DFT results

According to r2SCAN+rVV10, IrMo3Te5 (space group C2/m, no. 12) has a volume of 25 Å^3/atom.
At the DFT (r2SCAN) level, Sr3La2As4 (space group P2_1/c, no. 14) shows a volume of 30 Å^3/atom.
According to DFT (r2SCAN), Th3Mo2Os5 (space group P-1, no. 2) has a volume of 19 Å^3/atom.
At the r2SCAN+rVV10 level, Cs6Te2S (space group P-31m, no. 162) shows a volume of 53 Å^3/atom.
At the r2SCAN+rVV10 level, Sb2B9N9 (space group P321, no. 150) shows a volume of 12 Å^3/atom.
According to DFT (r2SCAN), SrGa2Sn3 (space group Cmcm, no. 63) has a volume of 29 Å^3/atom.
At the DFT (r2SCAN) level, ZrNbMoN5 (space group Pnma, no. 62) (non-spin-polarized) shows a volume of 13 Å^3/atom.
According to DFT (r2SCAN), Cu2RhTiO6 (space group R-3m, no. 166) has a volume of 10 Å^3/atom.